At the HSE06 level, the complex formed by La replacing Al and Si replacing Al in α-Al₂O₃ (in its lowest form at each charge) (remark: not checked against measurements) shows a defect relaxation volume in charge state +1 at EF = E_VBM of 14.7 Å³, a relaxation volume of the defect with charge +1, electron chemical potential at the CBM of 22.9 Å³, a dE_f/dε_∥ ((001) biaxial strain, tension positive, charge state +1, EF = E_VBM) of -427 meV/% and a strain derivative of the defect formation energy under uniaxial tension along [100], charge state +1, Fermi level at the VBM of -150 meV/%. At the HSE06 level, Ag replacing Si in zinc-blende SiC (in its lowest form at each charge) (remark: the spin is unsure; not checked against measurements) shows a defect relaxation volume in charge state -1 at EF = E_VBM of 9.1 Å³, a relaxation volume of the defect with charge -1, electron chemical potential at the CBM of 9.5 Å³, a dE_f/dε_∥ ((001) biaxial strain, tension positive, charge state -1, EF = E_VBM) of -176 meV/%, a strain derivative of the defect formation energy for uniaxial stress along [110] (tensile strain positive), charge state -1, EF at the VBM, minimum over defect orientations of -117 meV/% and a maximum strain derivative of the defect formation energy over orientations, uniaxial tension along [110], charge state -1, Fermi level at the VBM of -68 meV/%. At the r²SCAN level, the complex formed by W replacing Hf and Y replacing Hf in monoclinic HfO₂ (in its lowest form at each charge) (remark: not checked against measurements) shows a defect relaxation volume in charge state -1 at EF = E_VBM of 5.5 Å³ and a relaxation volume of the defect with charge -1, electron chemical potential at the CBM of 4.7 Å³. At the DD-r²SCAN level, F on O's site next to S on O's site in alpha-quartz SiO2 in P3221 (in its lowest form at each charge) (remark: not checked against measurements) shows a defect relaxation volume in charge state -1 at EF = E_VBM of 19.4 Å³, a relaxation volume of the defect with charge -1, electron chemical potential at the CBM of -1.2 Å³, a dE_f/dε_∥ ((001) biaxial strain, tension positive, charge state -1, EF = E_VBM) of -97 meV/%, a strain derivative of the defect formation energy for uniaxial stress along [100] (tensile strain positive), charge state -1, EF at the VBM, minimum over defect orientations of -58 meV/% and a maximum strain derivative of the defect formation energy over orientations, uniaxial tension along [100], charge state -1, Fermi level at the VBM of -27 meV/%. According to HSE06, the complex formed by Ga replacing Al and the N self-interstitial in wurtzite AlN in P6₃mc (in its lowest form at each charge) (remark: not checked against measurements) has a defect relaxation volume in charge state +3 at EF = E_VBM of 16.7 Å³, a relaxation volume of the defect with charge +3, electron chemical potential at the CBM of 37.7 Å³, a dE_f/dε_∥ ((001) biaxial strain, tension positive, charge state +3, EF = E_VBM) of -60 meV/%, a strain derivative of the defect formation energy for uniaxial stress along [100] (tensile strain positive), charge state +3, EF at the VBM, minimum over defect orientations of -25 meV/% and a maximum strain derivative of the defect formation energy over orientations, uniaxial tension along [100], charge state +3, Fermi level at the VBM of -16 meV/%. According to HSE06, the complex formed by a substitutional Au impurity and a substitutional Se impurity in diamond cubic Si in Fd-3m (in its lowest form at each charge) has a relaxation volume in charge state 0 of 8.3 Å³, a (dE_f/dε_∥)_min over orientations, (001) biaxial strain, tension positive, q = 0 of -109 meV/%, a maximum dE_f/dε over defect orientations for biaxial tensile strain in the (001) plane, charge state 0 of -42 meV/%, a strain derivative of the defect formation energy for uniaxial stress along [110] (tensile strain positive), charge state 0, minimum over defect orientations of -73 meV/% and a strain derivative of the defect formation energy for uniaxial stress along [110] (tensile strain positive), charge state 0, maximum over defect orientations of 8 meV/%. According to DD-r²SCAN, the complex formed by Be replacing Ga and Te replacing As in zinc-blende GaAs in F-43m (in its lowest form at each charge) has a relaxation volume in charge state 0 of -0.1 Å³, a slope of the defect formation energy versus biaxial strain in the (001) plane (tensile positive) for charge state 0 of 0 meV/%, a strain derivative of the defect formation energy for uniaxial stress along [110] (tensile strain positive), charge state 0, minimum over defect orientations of -1 meV/% and a strain derivative of the defect formation energy for uniaxial stress along [110] (tensile strain positive), charge state 0, maximum over defect orientations of 1 meV/%. According to r²SCAN, the complex formed by B replacing Ga and a vacancy on the Ga sublattice in hexagonal GaN (in its lowest form at each charge) (remark: the spin is unsure; not checked against measurements) has a relaxation volume in charge state 0 of -10.4 Å³, a slope of the defect formation energy versus biaxial strain in the (001) plane (tensile positive) for charge state 0 of 170 meV/%, a strain derivative of the defect formation energy for uniaxial stress along [100] (tensile strain positive), charge state 0, minimum over defect orientations of 15 meV/% and a strain derivative of the defect formation energy for uniaxial stress along [100] (tensile strain positive), charge state 0, maximum over defect orientations of 88 meV/%.